Simulation summary

## Mo2NpK3O10 (No. 2)
r²SCAN results
elastic constant C24: 7.8 GPa
elastic constant C25: 1.9 GPa
elastic constant C26: -5.1 GPa
elastic constant C34: 5.6 GPa
elastic constant C35: -1.0 GPa
elastic constant C36: 0.3 GPa